Sr2PbSnO6 (space group No. 225), using the Sr2TiSnO6 cell parameters
functional: r2SCAN
remark: doubtful
mh* (harmonic average over directions): 0.530 m₀

Bi2PbHfO6 (space group No. 25)
functional: PBEsol
mh* (harmonic average over directions): 1.093 m₀

Zr3Ge3N8 (space group No. 5), (100)-plane biaxial strain: -0.5%
functional: r2SCAN
mh* (harmonic average over directions): 1.060 m₀
energy difference ΔE with respect to the unstrained lattice: 0.377 meV/atom
mean in-plane stress (negative in compression): -0.853 GPa

bismuth sulfide (Bi2S3), two-dimensional crystal, using the Bi2Se3 cell parameters
functional: r2SCAN
mh* (harmonic average over directions): 1.325 m₀

Ge4SSe3 (space group No. 26)
functional: rev-vdW-DF2
mh* (harmonic average over directions): 0.370 m₀

ScGaN2 (space group No. 166), using the ScAlN2 cell parameters
functional: PBE
mh* (harmonic average over directions): 0.617 m₀

bismuth trifluoride (BiF3) (space group No. 221)
functional: PW91
mh* (harmonic average over directions): 0.276 m₀

Ge3Si3N8 (space group No. 159)
functional: PBEsol
mh* (harmonic average over directions): 1.390 m₀

LaLuY2O6 (space group No. 121)
functional: PBEsol
remark: doubtful
mh* (harmonic average over directions): 0.957 m₀

zinc aluminate spinel (space group No. 227)
functional: PBE
remark: doubtful: the differences between the cells may be largely numerical noise or rounding
mh* (harmonic average over directions): 0.883 m₀

MgZnGeO4 (space group No. 24)
functional: PBEsol+D3
remark: doubtful
mh* (harmonic average over directions): 3.073 m₀

Sn2BiTaO6 (space group No. 148), using the Pb2BiTaO6 cell parameters
functional: vdW-DF-cx
mh* (harmonic average over directions): 0.551 m₀